PBEsol run on Si: silicon with 2 Pt and 2 H added, structure c9934d finished: energy from the start = -1.36 eV